Simulation summary

MgO [Fm-3m], Pt on Mg's site, charge +1, spin 1/2, about D4h symmetry, nucleus: Mg with 6 O at 2.07 to 2.18 Å, 4.24 Å from the atom with the most spin, mean of 4 alike by r2SCAN on HSE06 geometries → quadrupole coupling eQVzz/h of ²⁵Mg 4.60 MHz, net spin on the atom (in its Voronoi cell) 0.001 electrons